First-principles data

Calculations on polar orthorhombic (Pca21) Hf0.5Zr0.5O2 with La on 6.25% of the cation sites and compensating vacancies on 1.56% of the O sites (uniform switching with polar-spacer interchange, (001) film, ε_biax = +1%, one quasirandom Hf15Zr15La2O63 cell) with DFT-PBEsol (remark: the same calculation in r2SCAN+rVV10 missed its lab check; real films switch at far lower fields) yield an intrinsic switching field from the maximum slope of the energy path, forward of 10.9 MV/cm and an intrinsic switching field from the maximum slope of the energy path, backward of 13.4 MV/cm. With r2SCAN+rVV10, we obtain for GaN (wurtzite), Sc content 25% of cation sites ((0001)-oriented film at +1% epitaxial strain, biaxial, one Ga36Sc12N48 special quasirandom structure, uniform switching through the hexagonal layered (h-BN-type) phase) (remark: this method missed its lab check; real films switch at far lower fields) an intrinsic switching field from the maximum slope of the energy path, forward of 26.6 MV/cm and an intrinsic switching field from the maximum slope of the energy path, backward of 26.8 MV/cm. With DFT (LDA), we obtain for wurtzite GaN doped with Be on 18.8% of cation sites and charge-compensated by vacancies on 6.25% of the N sites (zero stress, single Ga39Be9N45 SQS, homogeneous polarization switching via the nonpolar h-BN-like phase) (remark: the same calculation in r2SCAN+rVV10 missed its lab check; real films switch at far lower fields) an intrinsic switching field from the maximum slope of the energy path, forward of 48.7 MV/cm and an intrinsic switching field from the maximum slope of the energy path, backward of 44.0 MV/cm. With DFT (LDA), we obtain for polar orthorhombic (Pca21) Hf0.5Zr0.5O2 with Ge on 6.25% of the cation sites ((111) film at -1% biaxial strain, one quasi-random Hf15Zr15Ge2O64 cell, uniform polarization reversal through the tetragonal structure) (remark: the same calculation in r2SCAN+rVV10 missed its lab check; the tetragonal structure is distorted; real films switch at far lower fields) an intrinsic switching field from the maximum slope of the energy path, forward of 8.9 MV/cm and an intrinsic switching field from the maximum slope of the energy path, backward of 9.5 MV/cm. Calculations on polar orthorhombic (Pca21) ZrO2 with Co on 3.12% of the cation sites and compensating vacancies on 1.56% of the O sites (stress-free, one quasi-random Zr31CoO63 cell, uniform polarization reversal with the polar and spacer layers swapping roles) with r2SCAN+rVV10 (remark: this method missed its lab check; real films switch at far lower fields) yield an intrinsic switching field from the maximum slope of the energy path, forward of 8.7 MV/cm and an intrinsic switching field from the maximum slope of the energy path, backward of 6.8 MV/cm. Calculations on Y,F-codoped polar orthorhombic ZrO2 (Pca2₁) with Y on 3.12% of cation sites and F on 1.56% of anion sites (fully relaxed, one Zr31YO63F SQS, uniform shift-across (SA) switching path through Pbcm, O passing through the cation planes) with DFT-PBEsol (remark: the same calculation in r2SCAN+rVV10 missed its lab check; real films switch at far lower fields) yield an intrinsic switching field from the maximum slope of the energy path, forward of 14.3 MV/cm and an intrinsic switching field from the maximum slope of the energy path, backward of 14.3 MV/cm. Calculations on HfO2:Al (Pca2₁, Al on 6.25% of cation sites, 1.56% of O sites vacant for charge balance), dopants filling adjacent (010) cation planes in turn (polar–spacer layer exchange pathway, uniform ferroelectric switching in a Hf30Al2O63 supercell at zero stress) with DFT-r2SCAN (remark: the same calculation in r2SCAN+rVV10 missed its lab check; another path to the same state is lower; real films switch at far lower fields) yield an intrinsic switching field from the maximum slope of the energy path, forward of 15.3 MV/cm and an intrinsic switching field from the maximum slope of the energy path, backward of 8.8 MV/cm. Calculations on wurtzite Al0.67Sc0.33N with B on 2.08% of the cation sites (stress-free, one quasi-random Al31Sc16BN48 cell, uniform polarization reversal through the layered hexagonal structure) with r2SCAN+rVV10 (remark: this method missed its lab check; real films switch at far lower fields) yield an intrinsic switching field from the maximum slope of the energy path, forward of 15.4 MV/cm and an intrinsic switching field from the maximum slope of the energy path, backward of 13.9 MV/cm. Calculations on polar orthorhombic (Pca21) Hf0.5Zr0.5O2 with Ga on 3.12% of the cation sites and F on 1.56% of the anion sites (stress-free, one quasi-random Zr16Hf15GaO63F cell, uniform polarization reversal with the polar and spacer layers swapping roles) with DFT-PBEsol (remark: the same calculation in r2SCAN+rVV10 missed its lab check; another path to the same state is lower; real films switch at far lower fields) yield an intrinsic switching field from the maximum slope of the energy path, forward of 15.7 MV/cm and an intrinsic switching field from the maximum slope of the energy path, backward of 14.3 MV/cm. Calculations on La,F-codoped polar orthorhombic HfO2 (Pca2₁) with La on 12.5% of cation sites and F on 6.25% of anion sites (zero stress, single Hf28La4O60F4 SQS, homogeneous polarization switching via the tetragonal phase) with r2SCAN+rVV10 (remark: this method missed its lab check; the tetragonal structure is distorted; real films switch at far lower fields) yield an intrinsic switching field from the maximum slope of the energy path, forward of 16.0 MV/cm and an intrinsic switching field from the maximum slope of the energy path, backward of 10.3 MV/cm. Calculations on calcium- and titanium-codoped wurtzite GaN, with 8.33% and 8.33% of cation sites occupied, respectively (zero stress, single Ga40Ca4Ti4N48 SQS, homogeneous polarization switching via the nonpolar h-BN-like phase) with DFT-PBEsol (remark: the same calculation in r2SCAN+rVV10 missed its lab check; real films switch at far lower fields) yield an intrinsic switching field from the maximum slope of the energy path, forward of 31.1 MV/cm and an intrinsic switching field from the maximum slope of the energy path, backward of 30.3 MV/cm. With DFT-PBEsol, we obtain for wurtzite AlN with Nd on 16.7% of the cation sites (stress-free, one quasi-random Al40Nd8N48 cell, uniform polarization reversal through the layered hexagonal structure) (remark: the same calculation in r2SCAN+rVV10 missed its lab check; real films switch at far lower fields) an intrinsic switching field from the maximum slope of the energy path, forward of 31.5 MV/cm and an intrinsic switching field from the maximum slope of the energy path, backward of 28.2 MV/cm. Calculations on polar orthorhombic (Pca21) HfO2 with Mg on 3.12% of the cation sites and compensating vacancies on 1.56% of the O sites ((001) film at -3% biaxial strain, one quasi-random Hf31MgO63 cell, uniform polarization reversal with oxygen crossing the cation planes, through Pbcm) with DFT (LDA) (remark: the same calculation in r2SCAN+rVV10 missed its lab check; real films switch at far lower fields) yield an intrinsic switching field from the maximum slope of the energy path, forward of 21.5 MV/cm and an intrinsic switching field from the maximum slope of the energy path, backward of 21.1 MV/cm. With DFT-PBEsol, we obtain for polar o-phase Hf0.5Zr0.5O2 (Pca2_1) doped with Sc on 6.25% of cation sites, with 1.56% of the O sites vacant for charge compensation and a further 3.12% vacant uncompensated (zero stress, single Hf15Zr15Sc2O61 SQS, homogeneous polarization switching via the tetragonal phase) (remark: the same calculation in r2SCAN+rVV10 missed its lab check; real films switch at far lower fields) an intrinsic switching field from the maximum slope of the energy path, forward of 10.4 MV/cm and an intrinsic switching field from the maximum slope of the energy path, backward of 9.7 MV/cm. Calculations on calcium- and silicon-codoped wurtzite GaN, with 8.33% and 8.33% of cation sites occupied, respectively (zero stress, single Ga40Ca4Si4N48 SQS, homogeneous polarization switching via the nonpolar h-BN-like phase) with DFT-PBEsol (remark: the same calculation in r2SCAN+rVV10 missed its lab check; real films switch at far lower fields) yield an intrinsic switching field from the maximum slope of the energy path, forward of 40.3 MV/cm and an intrinsic switching field from the maximum slope of the energy path, backward of 42.0 MV/cm. With DFT-r2SCAN, we obtain for magnesium- and tantalum-codoped wurtzite AlN, with 25% and 12.5% of cation sites occupied, respectively (zero stress, single Al30Mg12Ta6N48 SQS, homogeneous polarization switching via the nonpolar h-BN-like phase) (remark: the same calculation in r2SCAN+rVV10 missed its lab check; real films switch at far lower fields) an intrinsic switching field from the maximum slope of the energy path, forward of 14.4 MV/cm and an intrinsic switching field from the maximum slope of the energy path, backward of 13.1 MV/cm. Calculations on polar orthorhombic (Pca21) ZrO2 with Sr on 6.25% of the cation sites and compensating vacancies on 3.12% of the O sites, with the dopants filling adjacent cation planes in turn, normal to the polar phase's b axis (stress-free, Zr30Sr2O62 cell, uniform polarization reversal with oxygen crossing the cation planes, through Pbcm) with r2SCAN+rVV10 (remark: this method missed its lab check; real films switch at far lower fields) yield an intrinsic switching field from the maximum slope of the energy path, forward of 17.6 MV/cm and an intrinsic switching field from the maximum slope of the energy path, backward of 17.6 MV/cm. Calculations on polar orthorhombic (Pca21) ZrO2 with Bi on 6.25% of the cation sites and compensating vacancies on 1.56% of the O sites (fully relaxed, one Zr30Bi2O63 SQS, uniform shift-across (SA) switching path through Pbcm, O passing through the cation planes) with r2SCAN+rVV10 (remark: this method missed its lab check; real films switch at far lower fields) yield an intrinsic switching field from the maximum slope of the energy path, forward of 14.4 MV/cm and an intrinsic switching field from the maximum slope of the energy path, backward of 13.1 MV/cm. With DFT (LDA), we obtain for the polar Pca2₁ phase of ZrO2 with 6.25 cat.% Y and 6.25 cat.% Ta (uniform switching with polar-spacer interchange, (001) film, ε_biax = 0%, one quasirandom Zr28Y2Ta2O64 cell) (remark: the same calculation in r2SCAN+rVV10 missed its lab check; real films switch at far lower fields) an intrinsic switching field from the maximum slope of the energy path, forward of 9.2 MV/cm and an intrinsic switching field from the maximum slope of the energy path, backward of 9.8 MV/cm. With DFT-r2SCAN, we obtain for polar orthorhombic (Pca21) HfO2 with Ba on 9.38% of the cation sites and compensating vacancies on 4.69% of the O sites (fully relaxed, one Hf29Ba3O61 SQS, uniform shift-across (SA) switching path through Pbcm, O passing through the cation planes) (remark: the same calculation in r2SCAN+rVV10 missed its lab check; a more distorted form of the stress-free polar phase is lower; includes an atom's hop to another site; real films switch at far lower fields) an intrinsic switching field from the maximum slope of the energy path, forward of 19.4 MV/cm and an intrinsic switching field from the maximum slope of the energy path, backward of 19.1 MV/cm. Calculations on GaN (wurtzite), Sc content 41.7% of cation sites ((0001)-oriented film at -2% epitaxial strain, biaxial, one Ga28Sc20N48 special quasirandom structure, uniform switching through the hexagonal layered (h-BN-type) phase) with DFT-PBEsol (remark: the same calculation in r2SCAN+rVV10 missed its lab check; real films switch at far lower fields) yield an intrinsic switching field from the maximum slope of the energy path, forward of 27.3 MV/cm and an intrinsic switching field from the maximum slope of the energy path, backward of 27.0 MV/cm. Calculations on polar orthorhombic (Pca21) Hf0.5Zr0.5O2 with Sb on 12.5% of the cation sites and compensating vacancies on 3.12% of the O sites (fully relaxed, one Hf14Zr14Sb4O62 SQS, uniform shift-across (SA) switching path through Pbcm, O passing through the cation planes) with DFT-PBEsol (remark: the same calculation in r2SCAN+rVV10 missed its lab check; real films switch at far lower fields) yield an intrinsic switching field from the maximum slope of the energy path, forward of 17.3 MV/cm and an intrinsic switching field from the maximum slope of the energy path, backward of 13.6 MV/cm. Calculations on ZrO2 (polar orthorhombic, Pca2_1) co-doped with Ga on 6.25% and Sc on 6.25% of cation sites, with charge-compensating vacancies on 3.12% of the O sublattice (mechanically free, single SQS configuration Zr28Ga2Sc2O62, uniform polarization flip, spacer layers turn polar and polar layers turn into spacers) with DFT-r2SCAN (remark: the same calculation in r2SCAN+rVV10 missed its lab check; the polar phase is strongly distorted; real films switch at far lower fields) yield an intrinsic switching field from the maximum slope of the energy path, forward of 8.2 MV/cm and an intrinsic switching field from the maximum slope of the energy path, backward of 3.0 MV/cm. With DFT (LDA), we obtain for polar orthorhombic (Pca21) HfO2 with Mg on 6.25% of the cation sites and compensating vacancies on 3.12% of the O sites (zero stress, single Hf30Mg2O62 SQS, homogeneous polarization switching via the tetragonal phase) (remark: the same calculation in r2SCAN+rVV10 missed its lab check; the tetragonal structure is distorted; real films switch at far lower fields) an intrinsic switching field from the maximum slope of the energy path, forward of 13.4 MV/cm and an intrinsic switching field from the maximum slope of the energy path, backward of 11.8 MV/cm. Calculations on polar orthorhombic (Pca21) HfO2 with Bi on 6.25% of the cation sites and compensating vacancies on 1.56% of the O sites (zero stress, single Hf30Bi2O63 SQS, homogeneous polarization switching via the tetragonal phase) with DFT (LDA) (remark: the same calculation in r2SCAN+rVV10 missed its lab check; the tetragonal structure is distorted; real films switch at far lower fields) yield an intrinsic switching field from the maximum slope of the energy path, forward of 16.8 MV/cm and an intrinsic switching field from the maximum slope of the energy path, backward of 11.6 MV/cm. Calculations on Ge-doped polar orthorhombic ZrO2 (Pca2₁) with Ge on 6.25% of cation sites (zero stress, single Zr30Ge2O64 SQS, homogeneous polarization switching via the tetragonal phase) with r2SCAN+rVV10 (remark: this method missed its lab check; the path passes a structure below both polar states; real films switch at far lower fields) yield an intrinsic switching field from the maximum slope of the energy path, forward of 10.1 MV/cm and an intrinsic switching field from the maximum slope of the energy path, backward of 8.0 MV/cm. With DFT (LDA), we obtain for polar orthorhombic (Pca21) HfO2 with Ca on 3.12% of the cation sites and compensating vacancies on 1.56% of the O sites ((111) film at -3% biaxial strain, one quasi-random Hf31CaO63 cell, uniform polarization reversal with oxygen crossing the cation planes, through Pbcm) (remark: the same calculation in r2SCAN+rVV10 missed its lab check; real films switch at far lower fields) an intrinsic switching field from the maximum slope of the energy path, forward of 17.4 MV/cm and an intrinsic switching field from the maximum slope of the energy path, backward of 22.1 MV/cm. With DFT-r2SCAN, we obtain for Pca2_1 ZrO2:Ta with 12.5% Ta and 3.12% charge-compensating vacancies, both on the cation sublattice (fully relaxed, one Zr27Ta4O64 SQS, uniform shift-across (SA) switching path through Pbcm, O passing through the cation planes) (remark: the same calculation in r2SCAN+rVV10 missed its lab check; real films switch at far lower fields) an intrinsic switching field from the maximum slope of the energy path, forward of 15.7 MV/cm and an intrinsic switching field from the maximum slope of the energy path, backward of 16.5 MV/cm. Calculations on polar orthorhombic (Pca21) ZrO2 with Lu on 12.5% of the cation sites and compensating vacancies on 3.12% of the O sites (stress-free, one quasi-random Zr28Lu4O62 cell, uniform polarization reversal through the tetragonal structure) with DFT-r2SCAN (remark: the same calculation in r2SCAN+rVV10 missed its lab check; real films switch at far lower fields) yield an intrinsic switching field from the maximum slope of the energy path, forward of 5.9 MV/cm and an intrinsic switching field from the maximum slope of the energy path, backward of 6.6 MV/cm. Calculations on GaN (wurtzite), B content 16.7% of cation sites ((0001)-oriented film at -1% epitaxial strain, biaxial, one Ga40B8N48 special quasirandom structure, uniform switching through the hexagonal layered (h-BN-type) phase) with r2SCAN+rVV10 (remark: this method missed its lab check; real films switch at far lower fields) yield an intrinsic switching field from the maximum slope of the energy path, forward of 40.9 MV/cm and an intrinsic switching field from the maximum slope of the energy path, backward of 38.8 MV/cm. Calculations on polar orthorhombic (Pca21) HfO2 with Ti on 6.25% of the cation sites ((111) film at -3% biaxial strain, one quasi-random Hf30Ti2O64 cell, uniform polarization reversal with the polar and spacer layers swapping roles) with DFT (LDA) (remark: the same calculation in r2SCAN+rVV10 missed its lab check; real films switch at far lower fields) yield an intrinsic switching field from the maximum slope of the energy path, forward of 12.4 MV/cm and an intrinsic switching field from the maximum slope of the energy path, backward of 12.4 MV/cm. Calculations on ferroelectric orthorhombic (Pca2_1) HfO2 with 1.56% uncompensated oxygen vacancies (per O site) ((001) film at -2% biaxial strain, Hf32O63 cell, uniform polarization reversal with the polar and spacer layers swapping roles) with DFT-PBEsol (remark: the same calculation in r2SCAN+rVV10 missed its lab check; real films switch at far lower fields) yield an intrinsic switching field from the maximum slope of the energy path, forward of 19.8 MV/cm and an intrinsic switching field from the maximum slope of the energy path, backward of 17.6 MV/cm.